Computed values

crystal; symmetry; case; theory; remark; result
Zr2TiSn; P4/mmm, tetragonal; -; GAM; -; N(E) within ~0.4 eV of EF 1.362 states/eV per atom
CaCu3S3; R-3, rhombohedral; -; HSE06; -; N(E) within ~0.4 eV of EF 0.469 states/eV per atom
Ca2Pt3CuAl4; P-4m2, tetragonal; neutral vacancy on the Al sublattice (site 1 of 3), 30-atom cell; PBEsol; doubtful: it relaxed to a cell whose proportions differ from the given one's by over 8%; N(E) within ~0.4 eV of EF 0.479 states/eV per atom
ordered Zr0.4Ti0.6C; R-3m, rhombohedral; neutral vacancy on the Zr sublattice, 40-atom cell; r²SCAN; -; N(E) within ~0.4 eV of EF 0.264 states/eV per atom
MgTiCu4In2; P4/mmm; -; HISS; -; N(E) within ~0.4 eV of EF 0.266 states/eV per atom
Y5ScPt6; C2/m, monoclinic; neutral vacancy on the Y sublattice (next to 8 Pt, 2 Sc and 4 Y), 24-atom cell; vdW-DF-C09; -; N(E) within ~0.4 eV of EF 0.586 states/eV per atom
Pt12Pd3Ga; P4/mmm, tetragonal; neutral vacancy on the Pt sublattice (site 2 of 5), 32-atom cell; r²SCAN; -; N(E) within ~0.4 eV of EF 1.179 states/eV per atom
(100) PtIn5 surface; P21/m, monoclinic; 12.5 Å film; HSE06; -; N(E) within ~0.4 eV of EF 0.344 states/eV per atom
Zr3Pd4Sb4; P1, triclinic; neutral vacancy on the Pd sublattice (site 3 of 4), 33-atom cell; LDA; -; N(E) within ~0.4 eV of EF 0.382 states/eV per atom
Ag2CuAl2; R3m, rhombohedral; neutral vacancy on the Cu sublattice, 35-atom cell; HLE17; -; N(E) within ~0.4 eV of EF 0.308 states/eV per atom
Cu4In3Sn; Pmm2, orthorhombic; neutral vacancy on the Cu sublattice (next to 2 Cu, 3 In and 4 Sn), 32-atom cell; r²SCAN+SOC; -; N(E) within ~0.4 eV of EF 0.318 states/eV per atom
Ti4AlGeC2; P-6m2; neutral Ge vacancy, 32-atom cell; r²SCAN; -; N(E) within ~0.4 eV of EF 0.465 states/eV per atom
HfLi2Au2Hg; Cm; -; PBEsol; -; "N(E) within ~0.4 eV of EF 0.380 states/eV per atom; Voigt–Reuss–Hill shear modulus 24.79 GPa; modulus of elasticity (Hill average) 66.53 GPa; maximum zone-centre vibrational frequency of the computational cell 396.2 cm-1; νH 0.342; polycrystalline longitudinal sound velocity 2.865 km/s"
Zr4InTe8; R-3m, rhombohedral; neutral interstitial C, 26-atom cell; optB88-vdW; -; N(E) within ~0.4 eV of EF 0.323 states/eV per atom
NbSn2S3Se3; P3m1, trigonal; -; optB88-vdW; -; N(E) within ~0.4 eV of EF 0.254 states/eV per atom
hcp ruthenium; P63/mmc, hexagonal; -; r²SCAN; -; N(E) within ~0.4 eV of EF 0.785 states/eV per atom